Simulation summary

Task: estimate the DFT (r2SCAN) result for an O atom (bonded to 3 Ga; 3.47 Å from the defect) at an O vacancy holding one H (charge +1; as H on metal; the missing O was bonded to 3 Ga; nearest metals Ga at 2.0 Å, Ga at 2.2 Å, Ga at 2.7 Å, Ga at 3.0 Å and Ga at 3.3 Å) in amorphous ternary oxide containing indium and gallium in a mole ratio of 1 to 5 (remark: such values missed their lab check; a learned potential made the glass; includes a lasting rearrangement of the glass).
Answer: NQCC C_Q for ¹⁷O 5.20 MHz and asymmetry parameter η of the electric field gradient tensor 0.48